First-principles data

- Sc<sub>3</sub>CuAl<sub>2</sub> [P4/mmm]: SevenNet-l3i5 (machine-learned potential) (remark: without LO-TO splitting) highest optical phonon frequency at Γ 275 cm^-1
- Be4ZrTi [Immm], -1% biaxial strain in the (001) plane: HSE06 D(E) averaged from about 0.2 eV below to about 0.2 eV above E<sub>F</sub> 0.360 states/eV per atom, total energy per atom referenced to zero strain 2.377 meV/atom, average in-plane stress (tensile positive) -3.152 GPa
- Pd<sub>2</sub>CoAu [P4/mmm]: PBEsol cell length a 2.745 Å, c-axis length 7.566 Å, ρ<sub>calc</sub> 13.66 g/cm^3, average nearest-neighbour interatomic distance 2.618 Å
- Mg<sub>3</sub>AlGaSe<sub>6</sub> [R3m]: MACE-MPA-0 (machine-learned potential) bulk modulus B 39 GPa
- FeGa [Pm-3m]: HSE06 (remark: doubtful: the run may have ended in a false, metastable or unconverged electronic or spin state) formation energy per atom 0.18 eV/atom
- NbRuMo4 [Cmm2]: SevenNet-l3i5 (machine-learned potential) volume 16.0 Å³/atom
- Ag<sub>2</sub>CuZn [C2/m]: AM05 D(E) averaged from about 0.2 eV below to about 0.2 eV above E<sub>F</sub> 0.262 states/eV per atom, mean Fermi speed 11.32 10⁵ m/s
- ordered Sn<sub>0.5</sub>Ge<sub>0.5</sub> [P6<sub>3</sub>mc], uniaxially strained by +1% along [0001], zero transverse strain: PBEsol D(E) averaged from about 0.2 eV below to about 0.2 eV above E<sub>F</sub> 0.044 states/eV per atom, total energy per atom referenced to zero strain 0.996 meV/atom, uniaxial stress σ (positive in tension) 1.122 GPa
- LiZn<sub>2</sub>ScSe<sub>4</sub> [I-42m]: PBEsol volume 23.8 Å³/atom
- Na2CuAsS4 [I-42m]: LDA (remark: without LO-TO splitting) highest optical phonon frequency at Γ 370 cm^-1
- Zr<sub>4</sub>As<sub>3</sub>PTe<sub>2</sub>Se<sub>2</sub> [P1]: PBEsol transverse elastic wave velocity in the polycrystal 3.162 km s⁻¹, Debye temperature from elastic wave velocities 379.2 K
- ScAg<sub>2</sub>Ga [P4/mmm]: PBEsol (remark: without LO-TO splitting) highest optical phonon frequency at Γ 218 cm^-1